r2SCAN ΔSCF on r2SCAN+rVV10 geometries run on clean β-Si3N4(10-10) surface, P atom (bonded to 3 H, and to Si of the surface) of intact adsorbed PH3, coverage 0.76 per nm² (remark: its lab check passed, but had no case like this) finished: P 2p3/2 core ionization energy (relative to the vacuum level of the surface with no adsorbate, calibrated using one experimental peak) = 138.96 eV